Calculated properties

| Formula | Case | Functional | Remark | Result |
|---|---|---|---|---|
| hydroxylated α-Al₂O₃(0001) surface with 15.3 bridging OH groups per nm² | surface O atom (bonded to H and 2 Al, and to Hf of the adsorbate; donating an H bond to O; level with the adsorbate-free surface's top heavy atom) beside the adsorbed product of the step O-Hf(NEtMe)3* + H2O → O-Hf(NEtMe)2(OH)* + HNEtMe (earlier: Hf(NEtMe)4 binds at O-H and loses NEtMe as HNEtMe), surface concentration Γ = 0.73 nm⁻² | PBEsol ΔSCF on r2SCAN+rVV10 geometries | its lab check passed, but had no case like this; the product may have lower forms | core-level O 1s binding energy (from the vacuum level of the adsorbate-free surface, calibrated to one measured line) 535.95 eV; core-level O 1s binding-energy shift (relative to the substrate's own line) 1.61 eV |
| (1̄11)-oriented monoclinic HfO₂ after surface hydroxylation (2.3 × 10¹⁴ terminal and 2.3 × 10¹⁴ bridging OH groups/cm²) | O atom (in C9H17HfN2O3; bonded to 2 O) of the adsorbed product of the step O-Hf(C5H5)(NMe2)2* + O3 → O-Hf(NMe2)2(C5H5O3)* (earlier: HfCp(NMe2)3 binds at O-H and loses NMe2 as HNMe2), surface concentration Γ = 0.76 nm⁻² | r2SCAN ΔSCF on r2SCAN+rVV10 geometries | its lab check passed, but had no case like this; the product may have lower forms; less sure, as electrons probably drifted into a level that the hole pulls down | core-level O 1s binding energy (from the vacuum level of the adsorbate-free surface, calibrated to one measured line) 539.53 eV; core-level O 1s binding-energy shift (relative to the substrate's own line) 4.33 eV; final-state (screening) part of the O 1s shift (relative to the substrate's own line) 0.99 eV |
| OH-terminated α-cristobalite SiO₂(101) bearing 4.9 single Si–OH groups per square nanometer | surface O atom (bonded to H, and to F of the adsorbate; accepting an H bond from O, donating an H bond to O; 1.0 Å above the adsorbate-free surface's top heavy atom) beside reacted F2 (split into F (on Si) and FHO (with OH from the slab, with no bond to the surface)), surface concentration Γ = 0.61 nm⁻² | r2SCAN ΔSCF on r2SCAN+rVV10 geometries | its lab check passed, but had no case like this; other products may be lower; less sure, as electrons probably drifted into a level that the hole pulls down | core-level O 1s binding energy (from the vacuum level of the adsorbate-free surface, calibrated to one measured line) 540.74 eV; core-level O 1s binding-energy shift (relative to the substrate's own line) 2.77 eV; final-state (screening) part of the O 1s shift (relative to the substrate's own line) 0.68 eV |